compound, space group, method, bulk modulus B [GPa]
LaAg2Al3, "P6/mmm, hexagonal", r2SCAN, 91
Mg2BeHgS4, "R3m, rhombohedral", PET-OMat-S (machine-learned potential), 58